{"compound": "the gas-phase reaction CH3CH2OH + SiCl(OSiH3)3 → HCl + Si(OSiH3)3(OCH2CH3)", "system": "second reactant: a molecular model of a chloride; surface modeled: silica", "method": "transition-state theory with Eckart tunneling on r2SCAN-D4//ωB97X-D3(BJ)", "remark": "not checked against measurements", "log10 of the rate constant in cm³ molecule⁻¹ s⁻¹ (100 °C, high-pressure limit)": -23.5, "log10 of the rate constant in cm³ molecule⁻¹ s⁻¹ (200 °C, high-pressure limit)": -22.0, "log10 of the rate constant in cm³ molecule⁻¹ s⁻¹ (300 °C, high-pressure limit)": -20.9, "log10 of the rate constant in cm³ molecule⁻¹ s⁻¹ (400 °C, high-pressure limit)": -20.2}
{"compound": "amorphous indium-gallium oxide (1:2 In:Ga)", "system": "O atom (bonded to 2 In and 1 Ga at 1.88 to 2.11 Å), defect-free, quenched sample 7", "method": "HSE06 on r2SCAN geometries", "remark": "such values missed their lab check; a learned potential made the glass", "quadrupole coupling C_Q of ¹⁷O [MHz]": 4.15}
{"compound": "bare β-Si3N4(0001)", "system": "O atom (in C12H9Co2O6; bonded to C, and to Si of the surface; O-C 1.23 Å, O-surface Si 1.74 Å) of reacted dicobalt hexacarbonyl tert-butylacetylene (split into C12H9Co2O6 (on N and Si) and H (on N)), coverage 0.67 per nm²", "method": "HSE06 ΔSCF on r2SCAN+rVV10 geometries", "remark": "its lab check passed, but had no case like this; the surface is metastable, as it has a lower form; other products may be lower", "core-level O 1s binding energy (from the vacuum level of the adsorbate-free surface, calibrated to one measured line) [eV]": 539.02}
{"compound": "Ti(C6H6)2 adsorbed on Si/Ti-terminated Ti5Si3(0001)", "method": "rev-vdW-DF2", "remark": "this method missed its lab check on binding energies", "harmonic free energy of adsorption at 10 Pa (200 °C) [eV]": -1.15, "harmonic free energy of adsorption at 10 Pa (300 °C) [eV]": -0.85, "harmonic free energy of adsorption at 10 Pa (400 °C) [eV]": -0.55}
{"compound": "amorphous 4:2:3 indium-gallium-zinc oxide", "system": "In atom (neighbours O at 2.07, 2.09, 2.14, 2.24 and 2.28 Å; nearest metal In at 3.23 Å; 2.23 Å from the defect) at an O vacancy with one H 3.5 Å away (charge 0; as H on metal; the missing O was bonded to 1 In, 1 Ga and 2 Zn; the metals nearest to the vacant site are In at 1.7 Å, In at 2.2 Å, In at 2.3 Å, Zn at 2.9 Å and Ga at 3.4 Å)", "method": "LAK on r2SCAN geometries", "remark": "a learned potential made the glass; this form is never the stable one in HSE06", "net s spin on the atom (in its PAW sphere) [electrons]": 0.000, "net p spin on the atom (in its PAW sphere) [electrons]": 0.004, "net d spin on the atom (in its PAW sphere) [electrons]": 0.007}
{"compound": "Hf_Zn-doped Zn2SnO4 (P4122) at 6.25% site fraction, 1.5×10²¹ Hf/cm³", "system": "periodic array of neutral dopants, site beside 6 O, at the undoped r2SCAN lattice, site symmetry 2, no spin-orbit coupling", "method": "TASK on r2SCAN geometries", "remark": "the same calculation in HSE06 missed its lab check; another form is close in energy, and other methods may prefer it", "rise of the absorption edge (undoped host with as many electrons in rigid bands) [eV]": 1.800, "optical effective mass (undoped host with as many electrons in rigid bands) [m_e]": 0.619, "unscreened plasma energy (undoped host with as many electrons in rigid bands) [eV]": 2.62}
{"compound": "pristine Mo(110)", "system": "gain peak (mostly the symmetric N-H stretch of NH2 bonded to two Mo) in the infrared difference spectrum (after less before, reacting groups only, field normal to the surface, 20 cm-1 line width) of the step NH3 → NH2* + H* (NH3 dissociates at a bond to H), 1.1 nm² cell", "method": "r2SCAN+rVV10", "remark": "not checked against measurements; the product may have lower forms", "infrared intensity gained (per cell, as that of one line of the same height) [km/mol]": 1.7}
{"compound": "Hf (hafnium metal)", "space_group": "#194", "system": "vacancy-mediated Nb diffusion, on Hf's site, paired with a vacancy of Hf", "method": "optB86b-vdW on r2SCAN geometries", "remark": "the same calculation in r2SCAN missed its lab check on differences between solutes", "activation energy of diffusion with equilibrium vacancies [eV]": 2.97, "activation energy of diffusion at a fixed vacancy concentration [eV]": 0.65}
{"compound": "MgO", "space_group": "Fm-3m", "system": "P on Mg's site, charge +1", "method": "HSE06 (partly with r2SCAN force constants) + T-matrix", "remark": "not checked against measurements; the defect's scattering is probably a little low; a charged defect's resonance can depend on the cell's size", "lowest resonant phonon-scattering frequency (sharp or broad, from the scattering phase shifts) [THz]": 6.3}
{"compound": "reaction Si2H6* → 2 SiH3* on Si-terminated tetragonal MoSi2(112) precovered with 3.6 (Cp) per nm²", "system": "1.65 nm² cell", "method": "RPBE//rev-vdW-DF2", "remark": "the barrier may be too high, as the path starts above the reactants' lowest state; the layer rearranges into a higher form than its reference, and a lower one may exist; the search may have missed a lower arrangement of the layer; the clean surface's cell may differ in width", "energy of the transition state less that on the clean surface, both relative to the gas [eV]": 1.83}
{"compound": "amorphous indium-gallium oxide (3:1 In:Ga)", "system": "In atom (bonded to 6 O at 2.05 to 2.34 Å), defect-free, quenched sample 5", "method": "HSE06 on r2SCAN geometries", "remark": "such values missed their lab check, which had only other elements; a learned potential made the glass", "quadrupole coupling C_Q of ¹¹⁵In [MHz]": -146}
{"compound": "3R-moly disulfide", "space_group": "#160", "system": "substitutional Bi on the Mo site", "method": "r2SCAN+rVV10 with HSE06 band edges", "remark": "spin-orbit coupling matters here, and is left out; this method missed its lab check", "transition level above valence band (0/-1) [eV]": 0.32, "transition level below conduction band (0/-1) [eV]": 1.11}
{"compound": "silylation intermediate (IrCl(CO)3 + SiH2Cl2 → Ir(SiHCl2)(CO)3 + HCl, gas phase)", "system": "singlet, whose only reacting bonds are the old Ir-Cl and the new Ir-Si", "method": "ωB97X-D3(BJ)", "H-Cl distance (bond that the reaction forms) [Å]": 2.90, "H-Cl Mayer bond order (bond that the reaction forms)": 0.00}
{"compound": "cubic diamond (carbon)", "system": "substitutional Na impurity, charge -1, spin 1, about C2v symmetry, nucleus: C with 4 C at 1.52 to 1.54 Å, 3.65 Å from the atom with the most spin, mean of 6 alike", "method": "r2SCAN on HSE06 geometries", "remark": "in a test radical the isotropic part was over 25% off the all-electron value", "isotropic ¹³C hyperfine coupling a [MHz]": 5.48, "axial ¹³C hyperfine coupling b (A∥ = a + 2b) [MHz]": 0.89}
{"compound": "F-covered monoclinic HfO2(-111), 18.3 F atoms/nm²", "system": "reaction Hf* + 4 F* + 4 Hacac(g) → Hf vacancy + Hf(acac)4(g) + 4 HF(g) at a top Hf atom (originally bonded to 6 F; already out on the surface, 6.3 Å from its lattice site), in a rebuilt form of the surface, 1.31 nm² cell", "method": "RPBE//r2SCAN+rVV10", "remark": "r2SCAN+rVV10 missed its lab check on which materials etch; the surface has many rebuilt forms, and lower ones may exist; the surface is metastable, as it has a lower form", "overall reaction energy per atom removed [eV]": 2.79}
{"compound": "gas-phase oxidative addition RhCp(CO) + HF → RhHCpF(CO)", "method": "ωB97X-D3(BJ)", "F-H distance (broken bond, in the product) [Å]": 2.39, "F-H Mayer bond order (broken bond, in the product)": 0.00, "Rh-F distance (new bond in the product) [Å]": 1.97, "Rh-F Mayer bond order (new bond in the product)": 0.67, "Rh-H distance (new bond in the product) [Å]": 1.53, "Rh-H Mayer bond order (new bond in the product)": 0.87}
{"compound": "normal Ge-O bond close to the Ge(001)/GeO2 interface", "system": "1.4 Å into the amorphous GeO2 from interface 1, total charge 0, reaction: among the atoms of Ge-O + H2O, a step that breaks Ge-O and O-H and forms Ge-O and O-H", "method": "HSE06 + transition-state theory with a kT/h prefactor", "remark": "one path at one site in one model; a more direct path may be much lower; more than one step, with one saddle converged; not checked against measurements", "log10 of the zero-point-corrected forward rate per second (at 125 °C)": 5.9, "log10 of the zero-point-corrected forward rate per second (at 400 °C)": 9.0, "log10 of the zero-point-corrected reverse rate per second (at 125 °C)": 9.7, "log10 of the zero-point-corrected reverse rate per second (at 400 °C)": 11.2}
{"compound": "α-aluminum(III) oxide", "system": "O interstitial paired with substitutional Ga on the Al site, charge -1, spin 1/2, about C1 symmetry, nucleus: Al with 7 O at 1.86 to 2.15 Å, 1.98 Å from the atom with the most spin, mean of 2 alike", "method": "PBEsol on HSE06 geometries", "remark": "this charge is never the stable one", "quadrupole coupling eQVzz/h of ²⁷Al [MHz]": 2.10, "net spin on the atom (in its Voronoi cell) [electrons]": -0.004}
{"compound": "Mo(110)–amorphous Al2O3–Mo(110) junction with O added at an areal density of 6.2 nm⁻²", "system": "Al atom (bonded to 5 O at 1.81 to 1.94 Å; bonded to the added O; 2.6 Å into the amorphous Al2O3 from the electrode's outer plane) at interstitial O (1.1 Å outside the electrode's outer plane) in a stack", "method": "LAK ΔSCF on r2SCAN geometries", "remark": "atoms' shifts narrowly missed their lab check; one small model of the interface; the stack has a lower, rebuilt form; the frozen core made Al's shifts 12% off in test molecules", "core-level Al 2p binding-energy shift (relative to the same atom without the defect) [eV]": -0.07}
{"compound": "hydroxylated wurtzite ZnO(0001) with 5.6 bridging OH/nm²", "system": "reaction O-H* + ZrCl4 → O-ZrCl3* + HCl (first ligand exchange), 1.08 nm² cell", "method": "ωB97M-V//r2SCAN+rVV10", "remark": "not checked against measurements; a more strongly bound state lies off this path; the polar slab has an unscreened field", "adsorption energy before reaction (negative if bound) [eV]": -3.70}
{"compound": "the reactant complex of the gas-phase protolysis Sc(NH2)Cl2 + NH3 → Sc(NH2)2Cl + HCl", "system": "singlet", "method": "ωB97X-D3(BJ)", "H-Cl distance (bond that the reaction forms) [Å]": 3.18, "H-Cl Mayer bond order (bond that the reaction forms)": 0.00}
{"compound": "gaseous CrCp(CO)(NO)", "system": "name: carbonyl(cyclopentadienyl)(nitrosyl)chromium", "method": "ωB97M-V//ωB97X-D3(BJ)", "remark": "spin-contaminated", "Cr 3d share of the extra electron's orbital in the relaxed anion [%]": 53, "C 2p share of the extra electron's orbital in the relaxed anion [%]": 29, "O 2p share of the extra electron's orbital in the relaxed anion [%]": 16, "root-mean-square radius of the extra electron's orbital in the relaxed anion [Å]": 1.6}
{"compound": "the aqueous cleavage of the Si-Ge bond of SiF3-Ge(GeH3)3 (a cluster model of SiGe) by F⁻", "system": "3 further explicit waters, etchant at 1 mol/L, associative path", "method": "r2SCAN-D4/SMD//B3LYP-D4", "remark": "this method missed its lab check", "Gibbs energy of the fourth intermediate relative to the separated reactants (with the bond broken and a new group on the center, 25 °C) [kJ/mol]": -17.3, "Gibbs energy of the fifth transition state relative to the separated reactants (H transfer, 25 °C) [kJ/mol]": -20.8, "Gibbs energy of the product complex relative to the separated reactants (25 °C) [kJ/mol]": -105.2}
{"compound": "amorphous 1:4:1 indium-gallium-zinc oxide", "system": "Zn atom (bonded to 5 O at 1.97 to 2.19 Å), defect-free, quenched sample 4", "method": "HSE06 on r2SCAN geometries", "remark": "such values missed their lab check; a learned potential made the glass", "quadrupole coupling C_Q of ⁶⁷Zn [MHz]": 20.8}